Relaxed structures from a DFT study of these cases:
- the reaction Hf(OiPr)3* + Cl* + iPrOH(g) → Hf(OiPr)4* + HCl(g) at a top Hf atom (originally bonded to 4 O and 3 Cl) on chlorinated monoclinic HfO2(-111), with 9.2 Cl per nm²
- the reaction Hf(OiPr)4* → Hf vacancy + Hf(OiPr)4(g) at a top Hf atom (originally bonded to 4 O and 3 Cl) on chlorinated monoclinic HfO2(-111), with 9.2 Cl per nm²
- the reaction Hf* + 4 Cl* → Hf vacancy + HfCl4(g) at a top Hf atom (originally bonded to 4 O and 3 Cl) on chlorinated monoclinic HfO2(-111), with 9.2 Cl per nm²
- the reaction Hf* + 4 Cl* + 4 iPrOH(g) → Hf vacancy + Hf(OiPr)4(g) + 4 HCl(g) at a top Hf atom (originally bonded to 4 O and 3 Cl) on chlorinated monoclinic HfO2(-111), with 9.2 Cl per nm²
- a top Hf atom (originally bonded to 4 O and 3 Cl) carrying 3 OiPr (the surface has 3 Cl fewer) on chlorinated monoclinic HfO2(-111), with 9.2 Cl per nm²
- a top Hf atom (originally bonded to 4 O and 3 Cl) carrying 4 OiPr (the surface has 4 Cl fewer) on chlorinated monoclinic HfO2(-111), with 9.2 Cl per nm²

They can include metastable forms and reference structures, such as a clean host or a free molecule. Learned potentials proposed many of the starting structures, and made any amorphous part.

A slab (C12Cl20H28Hf36O64), relaxed in r2SCAN+rVV10 with the first 42 atoms held:
160
Lattice="11.8704 0 0 -4.9449 11.0328 0 0 0 30" pbc="T T F"
Cl 4.511 2.11 6
Cl -1.092 5.788 6.001
Cl 5.171 9.465 6
Cl -0.351 2.509 6.469
Cl 5.913 6.187 6.468
Cl 0.31 9.863 6.469
Cl 7.944 3.608 6.684
Cl 2.34 7.286 6.684
Cl -3.265 10.963 6.684
Cl 7.888 0.628 6.99
Cl 2.283 4.305 6.99
Cl -3.322 7.982 6.99
O 10.39 0.469 8.192
Hf 9.594 2.335 8.177
O 4.785 4.146 8.191
Hf 3.989 6.012 8.177
O -0.821 7.824 8.192
Hf -1.616 9.69 8.177
Hf 3.752 2.41 8.281
Hf -1.853 6.087 8.281
Hf 4.413 9.765 8.281
O 4.139 0.48 8.472
O -1.466 4.158 8.473
O 4.799 7.835 8.473
Hf 6.124 0.074 8.667
Hf 0.519 3.752 8.666
Hf 6.784 7.429 8.666
O 1.78 2.051 8.759
O 8.045 5.729 8.76
O 2.44 9.406 8.759
Hf 0.452 0.42 8.874
Hf 6.717 4.098 8.874
Hf 1.112 7.775 8.874
O 5.896 2.092 9.122
O 0.29 5.77 9.121
O 6.556 9.447 9.121
O -0.585 2.196 9.509
O 5.681 5.873 9.509
O 0.076 9.551 9.509
O 8.383 2.891 9.671
O 2.777 6.569 9.671
O -2.828 10.246 9.671
O 3.763 2.911 10.36
O -1.866 6.6 10.395
O 4.441 10.288 10.431
O 6.634 0.185 10.745
O 0.999 3.862 10.728
O 7.277 7.55 10.772
O 0.235 0.278 10.997
O 6.49 3.968 10.963
O 0.893 7.658 11
Hf 5.474 2 11.234
Hf -0.197 5.711 11.281
Hf 6.083 9.392 11.342
O 4.839 7.759 11.421
O 4.212 0.415 11.503
O -1.416 4.077 11.499
Hf 5.965 5.976 11.541
Hf -0.266 2.29 11.605
Hf 8.518 3.44 11.681
Hf 2.906 7.187 11.726
Hf 0.413 9.665 11.652
Hf -2.674 10.827 11.685
O 4.047 5.377 11.826
O -1.541 9.057 11.812
O 9.68 1.681 11.851
Hf 2.782 3.774 11.913
Hf 8.427 0.067 12.036
Hf -2.771 7.455 12.003
O 1.771 1.83 12.291
O 7.965 5.489 12.322
O 2.465 9.204 12.315
O 7.234 1.941 12.488
O 1.574 5.584 12.483
O -3.952 9.29 12.577
O 4.518 2.903 12.785
O -1.123 6.533 12.895
O 5.171 10.17 12.985
O -0.174 2.72 13.624
O 0.515 10.059 13.649
O 8.861 3.556 13.797
O 3.035 7.238 13.791
O -2.351 11.012 13.801
O 2.507 3.744 14.033
Cl 5.786 6.69 13.961
O -3.187 7.305 14.139
O 8.055 0.054 14.176
Hf 1.514 1.682 14.424
Hf 7.868 5.345 14.38
Hf 2.212 9.012 14.492
Hf 1.899 5.724 14.562
Hf 7.596 2.018 14.724
Hf 4.534 3.17 14.734
O 6.475 3.909 14.662
Hf -3.44 9.362 14.678
O 0.207 0.08 14.756
O 5.647 1.434 14.818
O 0.031 5.127 14.948
O -1.477 8.952 14.896
O 0.864 7.501 14.953
Hf -1.294 3.54 15.07
Hf -1.134 6.941 15.067
Hf 5.092 10.741 15.132
Hf -0.663 10.913 15.122
O 9.658 1.694 15.335
O 3.296 1.748 15.433
O 9.456 5.206 15.557
O 3.842 9.151 15.684
Cl 3.834 5.137 16.183
Cl 6.873 8.399 16.241
Cl 0.593 2.763 16.572
Cl 1.034 10.033 16.685
Cl -2.544 10.557 16.897
Cl 7.353 2.467 17.103
O 5.188 10.622 17.203
H 0.803 5.604 17.273
Cl -1.454 7.252 17.433
H -0.025 0.654 17.522
H 6.517 5.702 17.486
O 2.607 7.447 17.648
Hf 4.024 8.825 17.829
H 9.875 2.161 17.911
C 11 0.321 18.119
H 2.037 4.786 18.257
C 1.252 5.543 18.264
C 6.494 5.638 18.577
C 10.259 1.508 18.691
C 1.805 6.889 18.689
O 5.334 7.738 18.688
H 7.161 9.627 18.817
H 5.613 5.055 18.859
H 7.388 5.105 18.905
H 0.461 5.219 18.944
H 0.966 7.576 18.858
H 7.354 7.563 18.877
H 5.964 0.382 19.21
C 6.444 7.029 19.185
O 3.185 9.88 19.191
C 6.607 10.472 19.221
H 9.406 1.164 19.277
H 10.926 2.084 19.335
H 0.372 0.038 19.818
H 3.394 5.985 19.83
H 5.816 10.108 19.879
H 7.271 1.289 19.973
C 2.582 6.698 19.987
C 6.585 0.451 20.103
C 2.405 10.19 20.327
H 3.018 7.626 20.354
H 1.678 9.379 20.469
C 6.39 6.99 20.703
H 1.918 6.304 20.759
H 5.941 0.658 20.96
H 5.501 6.454 21.039
H 7.273 6.486 21.103
H 6.358 8.003 21.109
H 8.959 0.055 21.449
C 3.302 10.266 21.553
H 3.864 9.338 21.681
H 2.709 10.438 22.453

A slab (C12Cl20H28Hf36O64), relaxed in r2SCAN+rVV10 with the first 42 atoms held:
160
Lattice="11.8704 0 0 -4.9449 11.0328 0 0 0 30" pbc="T T F"
Cl 4.511 2.11 6
Cl -1.092 5.788 6.001
Cl 5.171 9.465 6
Cl -0.351 2.509 6.469
Cl 5.913 6.187 6.468
Cl 0.31 9.863 6.469
Cl 7.944 3.608 6.684
Cl 2.34 7.286 6.684
Cl -3.265 10.963 6.684
Cl 7.888 0.628 6.99
Cl 2.283 4.305 6.99
Cl -3.322 7.982 6.99
O 10.39 0.469 8.192
Hf 9.594 2.335 8.177
O 4.785 4.146 8.191
Hf 3.989 6.012 8.177
O -0.821 7.824 8.192
Hf -1.616 9.69 8.177
Hf 3.752 2.41 8.281
Hf -1.853 6.087 8.281
Hf 4.413 9.765 8.281
O 4.139 0.48 8.472
O -1.466 4.158 8.473
O 4.799 7.835 8.473
Hf 6.124 0.074 8.667
Hf 0.519 3.752 8.666
Hf 6.784 7.429 8.666
O 1.78 2.051 8.759
O 8.045 5.729 8.76
O 2.44 9.406 8.759
Hf 0.452 0.42 8.874
Hf 6.717 4.098 8.874
Hf 1.112 7.775 8.874
O 5.896 2.092 9.122
O 0.29 5.77 9.121
O 6.556 9.447 9.121
O -0.585 2.196 9.509
O 5.681 5.873 9.509
O 0.076 9.551 9.509
O 8.383 2.891 9.671
O 2.777 6.569 9.671
O -2.828 10.246 9.671
O 3.763 2.91 10.36
O -1.866 6.6 10.395
O 4.441 10.288 10.432
O 6.635 0.185 10.745
O 0.999 3.862 10.728
O 7.277 7.55 10.772
O 0.235 0.279 10.997
O 6.49 3.968 10.963
O 0.893 7.658 11
Hf 5.475 2 11.234
Hf -0.197 5.711 11.282
Hf 6.082 9.392 11.343
O 4.84 7.759 11.423
O 4.212 0.416 11.503
O -1.416 4.078 11.498
Hf 5.965 5.976 11.541
Hf -0.266 2.29 11.605
Hf 8.518 3.44 11.681
Hf 2.906 7.187 11.726
Hf 0.414 9.665 11.652
Hf -2.674 10.827 11.684
O 4.046 5.378 11.824
O -1.541 9.057 11.813
O 9.681 1.681 11.851
Hf 2.783 3.774 11.913
Hf 8.428 0.067 12.038
Hf -2.77 7.454 12.003
O 1.771 1.83 12.29
O 7.965 5.488 12.321
O 2.465 9.204 12.315
O 7.234 1.94 12.488
O 1.573 5.585 12.483
O -3.952 9.291 12.577
O 4.519 2.905 12.785
O -1.123 6.532 12.896
O 5.171 10.17 12.985
O -0.173 2.723 13.623
O 0.515 10.058 13.649
O 8.861 3.555 13.798
O 3.034 7.238 13.791
O -2.35 11.013 13.8
O 2.509 3.745 14.032
Cl 5.782 6.68 13.962
O -3.19 7.305 14.142
O 8.056 0.053 14.177
Hf 1.515 1.683 14.423
Hf 7.869 5.343 14.38
Hf 2.211 9.012 14.492
Hf 1.899 5.724 14.561
O 0.207 0.085 14.75
Hf 7.597 2.017 14.727
Hf 4.535 3.17 14.735
O 6.478 3.906 14.668
Hf -3.439 9.365 14.674
O 5.647 1.433 14.815
O -1.476 8.952 14.894
O 0.032 5.128 14.951
O 0.864 7.501 14.955
Hf -1.293 3.54 15.07
Hf -1.135 6.942 15.067
Hf 5.093 10.739 15.135
Hf -0.663 10.913 15.123
O 9.659 1.693 15.335
O 3.297 1.748 15.434
O 9.457 5.205 15.557
O 3.837 9.151 15.688
Cl 3.829 5.135 16.186
Cl 6.852 8.419 16.222
Cl 0.594 2.762 16.572
Cl 1.031 10.033 16.687
Cl -2.548 10.556 16.894
Cl 7.35 2.454 17.105
O 5.178 10.627 17.206
H 0.793 5.608 17.283
H 6.526 5.723 17.437
Cl -1.463 7.256 17.433
H -0.033 0.656 17.525
O 2.601 7.447 17.658
Hf 4.019 8.825 17.83
H 9.871 2.168 17.915
C 10.992 0.325 18.122
H 2.028 4.783 18.26
C 1.245 5.542 18.272
C 6.519 5.648 18.528
C 10.254 1.513 18.695
C 1.802 6.886 18.7
O 5.337 7.734 18.674
H 5.651 5.051 18.816
H 7.425 5.123 18.837
H 7.362 7.579 18.837
H 7.152 9.631 18.819
H 0.965 7.573 18.876
H 0.456 5.218 18.955
C 6.461 7.032 19.15
H 5.972 0.379 19.213
O 3.19 9.877 19.2
C 6.597 10.474 19.223
H 9.401 1.172 19.282
H 10.924 2.087 19.339
H 0.361 0.039 19.823
H 3.398 5.978 19.828
H 5.805 10.108 19.88
H 7.271 1.285 19.994
C 2.587 6.69 19.992
C 6.585 0.444 20.112
C 2.405 10.184 20.335
H 3.024 7.618 20.36
H 1.678 9.372 20.472
C 6.427 6.977 20.668
H 1.928 6.292 20.768
H 5.933 0.646 20.965
H 5.549 6.426 21.01
H 7.321 6.48 21.05
H 6.387 7.985 21.085
H 8.956 0.045 21.463
C 3.298 10.257 21.564
H 3.859 9.329 21.692
H 2.702 10.427 22.462
